DFT results

a-TiO$_{2}$, reaction Ti-O + H2O → Ti-OH + H-O of one molecule with one Ti-O bond, single typical site: bond length 1.77 Å, Ti under attack with 6 O neighbors, departing O with 2 Ti neighbors and a bond angle of 155°; transition-state theory on r²SCAN+rVV10 (remark: not checked against measurements; a learned potential made the glass; other bonds change too; the search is unsure in glasses with a metal; rough, as the saddle's unstable mode wasn't resolved; the attacked bond doesn't fully break; no tunnelling or back reaction); log10 of the rate per bond in s⁻¹ (in equilibrium with the gas at 1 bar, 400 °C): -3.5; log10 of the rate per bond in s⁻¹ (in equilibrium with the gas at 1 bar, 900 °C): 0.0
amorphous oxide with a metal composition of In:Ga:Zn = 1:3:2, In atom (neighbours O at 2.05, 2.06, 2.08 and 2.11 Å; nearest metal Zn at 3.10 Å; 3.49 Å from the defect) at interstitial H (charge +1; as a hydroxyl; nearest metals Zn at 2.5 Å, In at 2.7 Å, Zn at 2.8 Å, Ga at 3.0 Å and Zn at 3.0 Å); r²SCAN ΔSCF (remark: not checked against measurements; a learned potential made the glass; without the cell's charged background, about 0.2 eV higher per unit of positive charge); core-level In 3d binding-energy shift (relative to its element's mean in the defect-free film): 0.04 eV
Al$_{2}$Ti (Cmmm), Ti_Al–V_Al defect complex, a < b setting; r²SCAN (remark: this method missed its lab check on diffusion in compounds; uses lower magnetic states in which it wasn't relaxed); migration barrier (along c): 1.39 eV; activation energy of diffusion, formation plus migration (along c, stoichiometric crystal at 300 °C): 4.21 eV
amorphous oxide with a metal composition of In:Ga:Zn = 3:1:2, O atom (bonded to 2 In and 2 Zn at 1.96 to 2.21 Å), quenched structure 1, no defects; LAK on r²SCAN geometries (remark: such values missed their lab check; a learned potential made the glass; the sign means little, as η is near 1); quadrupole coupling C_Q of ¹⁷O: 2.28 MHz
AsH$_{3}$⁺ + BH$_{2}$ + 2e⁻ fragmentation channel of gas-phase BH$_{2}$(AsH$_{3}$) under electron impact; CCSD(T)//ωB97X-D3(BJ) (remark: not checked against measurements; the neutral has a lower form); thermochemical threshold energy at 0 K: 10.73 eV
beta-Si$_{3}$N$_{4}$ (P6$_{3}$/m), $\mathrm{C_{N}}$ center, 3-coordinate N site, mean N–Si bond length 1.73 Å, spin-only moments 0 μB (charge +1) and 1 μB (charge 0); r²SCAN; mass-weighted displacement ΔQ between the charge states (+1/0): 3.31 amu^½ Å; largest displacement of an atom between the charge states (+1/0): 0.60 Å
diamond cubic Si (Fd-3m), Ir on Si's site, charge 0, spin 1/2, about C3v symmetry, nucleus: Si with 1 Ir at 2.31 Å and 3 Si at 2.35 to 2.39 Å, 2.31 Å from the atom with the most spin, mean of 3 alike; r²SCAN on HSE06 geometries (remark: rough, as it's sensitive to the k-mesh; the isotropic part lacks core polarization); isotropic ²⁹Si hyperfine coupling a: -0.35 MHz; axial ²⁹Si hyperfine coupling b (A∥ = a + 2b): -2.81 MHz
monoclinic ZrO$_{2}$, space group P21/c, doped with magnesium (9.38% of cation sites) and containing 4.69% compensating oxygen vacancies, no applied stress, one SQS realization with cell contents Zr$_{29}$Mg$_{3}$O$_{61}$; r²SCAN+rVV10; density: 5.502 g/cm³; effective polar phonon frequency: 347 cm-1
InGaZnO$_{4}$ (P2/m), $\mathrm{Si_{Ga}}$-$\mathrm{V_{Ga}}$ associate, row-type Ga/Zn arrangement, net charge: -2, defect symmetry: C1; PBEsol at r²SCAN's lattice; mean distance from Si to 2 O neighbours (for the defect's Si): 1.642 Å
(111)-oriented TiN with O on every N site of the next growth layer and H attached to one of every three such O atoms, Cl atom (bonded to Ti of the surface) of reacted ClF3 (split into Cl (on Ti), 2 × F (on Ti) and HF (with H from the slab, with no bond to the surface)), coverage 1.08 × 10¹⁴ cm⁻²; RPBE ΔSCF on r²SCAN+rVV10 geometries (remark: its lab check passed, but had no case like this; an idealized termination; other products may be lower); core-level Cl 2p3/2 binding energy (from the Fermi level, calibrated to one measured line): 197.82 eV
isolated Ru adatom on a pseudomorphic Ti monolayer on Ta(110); r²SCAN+rVV10 (remark: this method missed its lab check on metal adatoms; the added element's arrangement is assumed); adsorption energy from the free atom (negative if bound): -6.539 eV
O-deficient site (V_O) with added S close to the a-Al$_{2}$O$_{3}$/a-InGaZn$_{4}$O$_{7}$ interface, z = 0.1 Å into amorphous Al$_{2}$O$_{3}$, with z = 0 at interface 1; r²SCAN (remark: one site in one model; shallow levels aren't counted; the defect moves or rebonds away from this site; includes a wider rearrangement of the stack; a charge that is stable in HSE06 wasn't tried in r2SCAN; its depth differs with its charge); stable charge with the Fermi level at the VBM of amorphous InGaZn4O7: 2 e; stable charge with the Fermi level at the CBM of amorphous InGaZn4O7: 0.00 e
Al(acac)I2 adsorbed on Al/Ni-terminated NiAl(110), acac: acetylacetonate; RPBE//rev-vdW-DF2 (remark: the same calculation in rev-vdW-DF2 missed its lab check); adsorption energy (negative if bound): 1.37 eV; formation energy (against Al(s), CH4(g), H2O(g), HI(g) and H2(g)): 3.88 eV
(22$\bar{4}$5)[1$\bar{1}$00] STGB in hcp Ru; r²SCAN (remark: this method missed its lab check); grain boundary energy: 1.995 J/m²; excess volume per area: 0.30 Å
amorphous SiO2 with 4.1 OH per nm², reaction O-H* + MoO2Cl2 → O-MoO2Cl* + HCl at a full inhibitor layer of butyltrihydroxysilane (bound by Si(nBu)(OH)3 + H* → SiC4H11O2* + H2O; 2.8 per nm²), 1.45 nm² cell; rev-vdW-DF2//r²SCAN+rVV10 (remark: not checked against measurements; an unconfirmed saddle; one patch of a glass that a learned potential made; the slab has a lower form); transition-state energy (relative to the separated reactants): 0.55 eV; activation barrier (from the adsorbed state): 1.35 eV
B at the Σ3 (112)[1-10] symmetric tilt grain boundary in bcc Mo, most stable site, one solute atom per 0.73 nm²; r²SCAN; shortest B-Mo distance from the solute: 2.08 Å; Bader charge of the B solute: -1.12 e; Voronoi volume of the B solute: 9.7 Å³